When the (001) surface of B19 MoRh (Pmma) (14.3 Å film) is calculated with HISS (remark: doubtful: it includes the strain energy of another functional's geometry), the surface formation energy is 2.43 J m-2. We ran r²SCAN+D3(BJ) on tetragonal Cs4RuO4(100) (No. 87) (thickness t = 4.3 Å) (remark: not the ground state; doubtful: it includes the strain energy of another functional's geometry) and found that its surface formation energy is 0.43 J m-2. When the (010) surface of Rb2PdO2 (Immm) (12.3 Å film) is calculated with r²SCAN+D3(BJ)-ATM, the surface formation energy is 0.95 J m-2. We ran MACE-MPA-0 (machine-learned potential) on the (100) facet of tetragonal UNCl (uranium nitride chloride) (No. 129) (thickness t = 3.8 Å) and found that its surface formation energy is 0.42 J m-2. When trigonal MgPb2Se3(10-10) (No. 164) (thickness t = 3.6 Å) is calculated with DFT-r2SCAN, the surface formation energy is 0.46 J m-2. When monoclinic Ti3In2Se6(010) (No. 12) (thickness t = 5.3 Å) is calculated with GAM (remark: doubtful: it includes the strain energy of another functional's geometry), the surface formation energy is 0.24 J m-2. When orthorhombic Ta2Nb3Ru(010) (No. 65) (thickness t = 13.6 Å) is calculated with SevenNet-0 (machine-learned potential), the surface formation energy is 2.14 J m-2. When tetragonal Y2CoAg(110) (No. 123) (thickness t = 7.1 Å) is calculated with DFT-PBEsol, the surface formation energy is 1.15 J m-2. We ran DFT (LDA) on cubic Sc2RuIr(110) (No. 225) (thickness t = 9.0 Å) (remark: doubtful: it includes the strain energy of another functional's geometry) and found that its surface formation energy is 2.36 J m-2. We ran HSE12 on the (100) surface of Co2NiAl5 (I4mm) (7.9 Å film) (remark: doubtful: it includes the strain energy of another functional's geometry) and found that its surface formation energy is 1.53 J m-2. When tetragonal CoPtNi3Al3(110) (No. 99) (thickness t = 8.0 Å) is calculated with DFT-r2SCAN, the surface formation energy is 1.98 J m-2. When monoclinic Hf5C4N(110) (No. 12) (thickness t = 12.3 Å) is calculated with GAM (remark: doubtful: it includes the strain energy of another functional's geometry), the surface formation energy is 3.26 J m-2.